| compound | case | method | largest angle subtended at Ta by F and N [°] |
|---|---|---|---|
| gaseous TaF5(NH3) | name: amminepentafluorotantalum | ωB97X-D3(BJ) | 180 |
| gaseous TaF5(NH3)⁻ | doublet, anion of: amminepentafluorotantalum | ωB97X-D3(BJ) | 176 |